[one-shot HSE06 on r2SCAN+rVV10 orbitals and geometries] unsupported (10-10) nanosheet of 6 cation layers taken from the wurtzite polymorph of AlN (P6_3mc), nothing adsorbed on either face (remark: this method missed its lab check; the k-mesh can miss a band edge): IP (bulk VBM, average of both sides) = 6.81 eV
[r2SCAN+rVV10] a free-standing (110) film of 4 cation layers cut from rutile (P42/mnm) TiO2, 2×1 cell, with 2 × (O replaced by NH) on each face per 38 Å² cell (remark: the same calculation in HSE06 missed its lab check; sensitive to the arrangement of H; the k-mesh can miss a band edge): IP (bulk VBM, average of both sides) = 5.84 eV
[r2SCAN+rVV10] t-HfO2 (101) slab in vacuum (P42/nmc, 5 cation layers), hkl in the 3.6 × 3.6 × 5.2 Å cell setting, 1 H2O/45 Å² adsorbed on each face (remark: the same calculation in HSE06 missed its lab check; sensitive to the arrangement of H; the k-mesh can miss a band edge): IP (bulk VBM, average of both sides) = 7.23 eV
[r2SCAN+rVV10] free-standing ZrO2 slab (parent phase: polar orthorhombic Pca21, orientation: (001), cation layers: 6), [001] polar axis, NH groups replacing oxygen one for one, 1 per 27 Å² on each face, face polarity from the unrelaxed cut (remark: not checked against measurements; the film left that phase as it relaxed, and what it became depends on the search; sensitive to the arrangement of H; the k-mesh can miss a band edge): ionization potential of the positively poled surface = 5.52 eV, ionisation energy I of the surface with negative bound charge = 5.52 eV, electron affinity χ of the positively poled surface = 2.43 eV, electron affinity of the negative polar surface = 2.43 eV, computed band-gap energy (counting any surface states) = 3.09 eV
[one-shot HSE06 on r2SCAN+rVV10 orbitals and geometries] free-standing Hf0.5Zr0.5O2 slab (parent phase: polar orthorhombic Pca21, orientation: (101), cation layers: 5), clean slab, c as the polar axis, Hf layers alternating with Zr layers (remark: not checked against measurements; it may have no barrier to the lower form; only metastable; the k-mesh can miss a band edge): ionization potential of the positively poled surface = 6.37 eV, ionisation energy I of the surface with negative bound charge = 7.39 eV, electron affinity χ of the positively poled surface = 1.43 eV, electron affinity of the negative polar surface = 2.45 eV, computed band-gap energy (counting any surface states) = 4.94 eV
[one-shot HSE06 on r2SCAN+rVV10 orbitals and geometries] unsupported (10-10) nanosheet of 6 cation layers taken from the wurtzite polymorph of GaN (P6_3mc), cell: 2×1, cell area: 33 Å², HCl uptake: 2 per face per cell (remark: not checked against measurements; sensitive to the arrangement of H; the k-mesh can miss a band edge): VBM depth below the mean vacuum level of the two faces = 7.75 eV, electron affinity E_vac − EC (avg. of both sides) = 4.72 eV, computed band-gap energy (counting any surface states) = 3.03 eV
[HSE06 on r2SCAN+rVV10 geometries] unsupported 2-cation-layer slab model of the (11-20) surface of α-Al2O3 (corundum, R-3c), bare slab, Miller indices for a 4.8 × 4.8 × 13.0 Å cell (remark: this method missed its lab check; it may have no barrier to the lower form; only metastable; the k-mesh can miss a band edge): IP (bulk VBM, average of both sides) = 9.17 eV
[r2SCAN+rVV10] unsupported (0001) nanosheet of 6 cation layers taken from the wurtzite polymorph of ZnO (P6_3mc), bare, faces named by its polarization as cut (remark: not checked against measurements; the film left that phase as it relaxed, and what it became depends on the search; the k-mesh can miss a band edge): ionization potential of the positively poled surface = 5.32 eV, ionisation energy I of the surface with negative bound charge = 5.32 eV, electron affinity χ of the positively poled surface = 3.77 eV, electron affinity of the negative polar surface = 3.77 eV, computed band-gap energy (counting any surface states) = 1.55 eV